MgNi3N (space group Pm-3m, cubic), (110) facet, NSP calculation
functional: r2SCAN
surface energy per unit area: 1.87 J m-2

Rh3RuO6 (space group R3, rhombohedral), (0001) facet
functional: r2SCAN
remark: may be polar
surface energy per unit area: 1.39 J m-2